Simulation summary

Formula & Symmetry & System & Theory & Result \\
\hline
(100) In$_2$AlN$_3$ surface & I-4m2 & film 6.7 angstroms in thickness & HSE & surface energy 1.65 J/m² \\
InGeTe$_3$ & - & isolated sheet & r²SCAN & lattice constant a 7.180 Å; height between the outermost atoms 3.796 Å \\
wurtzstannite Cu₂GeS₄Zn & - & Cl_S (site 1 of 3), 1/16 substitution & GGA-PBEsol & substitution energy 0.66 eV \\
Ru2NiCuAl2 & P4mm & - & r²SCAN & density of states within about 0.4 eV of the Fermi level 0.869 states/eV per atom \\
MgPb$_7$Se$_8$ & P-1 & In-on-Pb substitution (site 3 of 4), 1 out of 14 & GGA-PBEsol & substitution energy 0.44 eV \\
PdAu$_2$In & I-4m2 & Mg-on-In substitution, 1 out of 8 & r²SCAN & substitution energy -0.85 eV \\
Ca$_5$PdGa$_2$ & Fmmm & Cd-on-Ga substitution, 1 out of 8 & GGA-PBEsol & substitution energy 0.46 eV \\
Be4CdTe5 & I-4m2 & - & PET-OMAD-S+D3(BJ) (machine-learned potential) & shear modulus (Hill average) 30.79 GPa; Young's modulus (Hill average) 78.57 GPa; elastic constant C11 103.5 GPa; elastic constant C12 23.37 GPa; elastic constant C13 44.69 GPa; elastic constant C33 94.77 GPa \\
Ta2Co6B & Fm-3m & (111) surface, 4.2 Å film & GGA-PBEsol & work function 5.25 eV \\
AuTlS$_2$ & P4/mbm & Ni-on-Au substitution, 1 out of 8 & r²SCAN & lattice constant a 7.524 Å; lattice constant c 3.474 Å; mean distance from the doped site to its 4 nearest neighbours 2.195 Å; change in volume per atom -2.459 % \\
PtPd$_{12}$In$_3$ & P4/mmm & neutral Pd vacancy (site 5 of 5), 32 atoms per supercell & r2SCAN+D3(BJ)-ATM+SOC & density of states within about 0.4 eV of the Fermi level 0.832 states/eV per atom \\
(100) BaCo$_2$Ge$_2$ surface & I4/mmm & film 7.9 angstroms in thickness & GGA-PBEsol & density of states within about 0.2 eV of the Fermi level 0.830 states/eV per atom \\